Calculated properties

According to HSEsol, Tl8ZnSn7P8S32 (space group P1) has a V/N of 24.6 Å³ per atom. At the HSE06, as a correction to r²SCAN+rVV10 level, the (010) surface of AsGaSZn (space group Pca21) (against: water) shows an ionization energy I from DFT-HSE06 of 5.63 eV and an electron affinity χ calculated with HSE06 of 3.14 eV. At the r²SCAN level, BaNi2Sn2 (space group C2/m) shows a net magnetization of 0.00 Bohr magnetons per atom. According to r²SCAN, O16Sn11Sr4W (space group P1) has a theoretical Eg of 0.75 eV. At the r²SCAN level, Ta2B (space group I4/mcm) shows a formation enthalpy of -0.59 eV per atom. According to r²SCAN+rVV10, the (10-1) surface of Sc3GeSe2 (space group C2/m) has a work function φ of 3.48 eV. According to r²SCAN+rVV10, Au4Ba3Ca4 (space group Immm) has a formation enthalpy of -0.59 eV per atom. According to r²SCAN+rVV10, CuPdSr2 (space group P21/m) has a mass per unit volume of 5.27 g/cm3, a formation energy ΔEcp relative to the most competing phases of 10 meV/atom, a cohesive energy per atom of 3.44 eV per atom and an electronic DOS g(EF) of 0.44 per eV per atom. At the r²SCAN level, CaLaNbO6Zn (space group Pc) (no spin) shows a shear modulus of elasticity of 63.3 GPa and a modulus of elasticity of 168 GPa. According to r²SCAN, Ba2CuZn (space group Amm2) has a V/N of 36.8 Å³ per atom. At the r²SCAN level, the (0001) surface of In3Sr (space group P63/mmc) shows a work function φ of 3.26 eV. According to r²SCAN, NiAs-type TiSb (space group P63/mmc) (remark: the magnetic order is undecided) has a maximum atomic magnetic moment μ_max of 0.31 μ_B, a μ0M of 0.00 T, an abs(P(EF)) of 0.00 % and a magnetic energy difference ΔE = E_other − EFM (lowest-energy other order) of -2 meV per magnetic atom. According to r²SCAN, NZr3 (space group R-3c) has a bulk elastic modulus of 140 GPa. At the r²SCAN level, the (11-2) surface of Dy2PdGe (space group P21/m) shows a work function φ of 3.67 eV. At the r²SCAN level, KLaO3Pd (space group Immm) shows a net magnetization of 0.00 Bohr magnetons per atom. According to the study of adsorption in HSE06 (starting from r²SCAN's structures), the (001) surface of Ir2WZn (space group P4/mmm) (slab: large) has an adsorption energy E_ads of NH3 calculated with the HSE06 hybrid functional of -0.86 eV. At the a hydrogen-like model (on r²SCAN's band mass) level, In_{Zn} in SeTeZn2 (space group R3m) (remark: a hydrogen-like estimate) shows a donor level below the CBM (HSE06) of 0.02 eV and a deepest defect energy level above the VBM or below the CBM, whichever is closer (DFT-HSE06) of 0.02 eV. According to r²SCAN, the (103) surface of Cu2Ge2Sm (space group I4/mmm) has a r2SCAN energy change on adsorption of NH3 without dissociation of -0.98 eV. At the the study of adsorption in HSE06 (starting from r²SCAN+rVV10's structures) level, the (0001) surface of InSb2Se3 (space group P-3m1) shows a HSE06 adsorption energy of O of 2.66 eV, a HSE06 adsorption energy of S of 1.78 eV and an E_ads(O) − E_ads(S) (HSE06) of 0.88 eV. At the r²SCAN level, the (103) surface of Ga2MgTi (space group P4/mmm) shows a work function φ of 4.30 eV. According to r²SCAN, breyite (CaSiO3) (space group P-1) has an ε_elec from r2SCAN of 2.80. At the r²SCAN+U level, Mo6O24Zn7 (space group P-1) shows a bulk elastic modulus of 49 GPa. According to r²SCAN, Al4FeRh5 (space group P4/mmm) has a net magnetization of 0.43 Bohr magnetons per atom. According to r²SCAN+rVV10, the (120) surface of Ga2GeMgN4 (space group Pmn21) has a surface energy γ of 2.08 J/m².